DFT results

## AgCu5Cl12 (P-1)
r²SCAN+U+rVV10 results
calculated minimum direct band gap: 0.91 eV

## orthorhombic Sr₂ScAlO₅ (strontium scandium aluminum oxide) (Ima2, orthorhombic)
HSE06 results
calculated minimum direct band gap: 4.91 eV
calculated E_gap with SO coupling: 4.91 eV

## monoclinic YInI₆ (yttrium indium iodide) (C2, monoclinic)
HSE06 results
calculated minimum direct band gap: 2.53 eV
calculated E_gap with SO coupling: 2.10 eV
calculated SOC-corrected minimum direct gap: 2.21 eV

## monoclinic BiCuMgS₃ (bismuth copper magnesium sulfide) (P2₁/m, monoclinic)
HSE06 results
calculated minimum direct band gap: 1.31 eV
calculated E_gap with SO coupling: 0.61 eV
calculated SOC-corrected minimum direct gap: 0.61 eV

## La2MnN4 (Pnma)
HSE06 results
calculated minimum direct band gap: 0.40 eV

## orthorhombic CaV₂O(PO₄)₂ (Pnma, orthorhombic)
HSE06 results
calculated minimum direct band gap: 2.43 eV

## monoclinic NaTlMg₂Cl₈ (sodium thallium magnesium chloride) (P2/m, monoclinic)
HSE06 results
calculated minimum direct band gap: 3.01 eV
calculated E_gap with SO coupling: 2.91 eV
calculated SOC-corrected minimum direct gap: 3.00 eV

## trigonal K₂Cd₂Si₂O₇ (P3̄1m, trigonal)
HSE06 results
calculated minimum direct band gap: 4.78 eV
calculated E_gap with SO coupling: 4.39 eV

## hexagonal CsAlPH (P6₃mc, hexagonal)
r²SCAN results
calculated minimum direct band gap: 2.40 eV

## orthorhombic CsPr(SO₄)₂ (Pnna, orthorhombic)
HSE06 results
remark: 4f levels left out
calculated minimum direct band gap: 7.32 eV

## monoclinic K₂ReS₄ (potassium rhenium sulfide) (P2₁/m, monoclinic)
HSE06 results
calculated minimum direct band gap: 0.64 eV

## triclinic Cs₂PbCo₃F₁₂ (cesium lead cobalt fluoride) (P1̄, triclinic)
HSE06 results
calculated minimum direct band gap: 1.43 eV
calculated E_gap with SO coupling: 1.43 eV

## orthorhombic Eu(SeO₃)Cl (Pnma, orthorhombic)
HSE06 results
calculated minimum direct band gap: 2.72 eV

## trigonal Rb₃Sc(AsO₄)₂ (P3̄m1, trigonal)
HSE06 results
calculated minimum direct band gap: 6.00 eV
calculated E_gap with SO coupling: 5.78 eV

## orthorhombic K₃Eu(BO₃)₂ (Pnnm, orthorhombic)
HSE06 results
calculated minimum direct band gap: 2.84 eV

## CuCoSnS4 (Imma)
HSE06 results
calculated minimum direct band gap: 1.39 eV
calculated E_gap with SO coupling: 1.39 eV
calculated SOC-corrected minimum direct gap: 1.39 eV